Computed values

Within r2SCAN+U, monoclinic LiMoP2O7 (P21) is found to have a density ρ of 3.32 g/cm³ and an E_compound − E_competing phases of -22 meV atom⁻¹.

Rb2AsS3 (P21/c) was studied in r²SCAN, where its theoretical band gap equals 2.24 eV.

Within r2SCAN+DMFT at 600 K with a fixed double counting, paramagnetic, orthorhombic MnCoSi is found to have a DMFT gap in the paramagnetic phase of 0.0 eV, a largest DMFT instantaneous on-site magnetic moment (z component) of 2.98 μB and a largest long-lived local moment along one axis in paramagnetic DMFT of 2.54 μB.

orthorhombic Y3Cu (Pnma) was studied in r²SCAN, where its maximum local magnetic moment equals 0.07 μB, its saturation magnetic polarisation Js equals 0.07 T, its absolute spin polarisation at the Fermi level equals 5 % and its energy gain of the FM state over the most stable alternative spin configuration equals 6 meV per magnetic atom.

The (100) surface of Ti3GeO8 (Cmmm) was studied in r²SCAN, where its surface energy γ equals 0.65 J m⁻².

Within HSE, orthorhombic RbPb2F5 (Immm) is found to have a theoretical Eg (direct) of 5.24 eV and a theoretical Eg (with SOC) of 4.81 eV.

alpha-rubidium azide was studied in HSE06, on r2SCAN+rVV10's cells, where its HSE06 energy gap variation ΔEg upon 1% in-plane stretching equals 25.5 meV.

Within r²SCAN, Ba2Ru3O10 (C2/m) is found to have a ΔHf of -1.67 eV/atom.